Simulation summary

- Au₇Pd₃ (space group No. 174): r2SCAN bulk modulus B 162 GPa